Calculated properties

PBEsol run on TaNbInC [#164] finished: lowest optical-branch frequency at the BZ center (negative for an imaginary mode) = 61.65 cm^-1, e-ph resistivity at 300 K (I ∥ ab) = 17.09 μΩ cm, ρph(300 K) along c = 35.85 μΩ cm, EPC constant λ = 0.337, electron mean free path λ (300 K) = 7.460 nm
PBEsol run on CoNi2 [#139], (001) plane strained biaxially by -1% finished: lowest optical-branch frequency at the BZ center (negative for an imaginary mode) = 191.1 cm^-1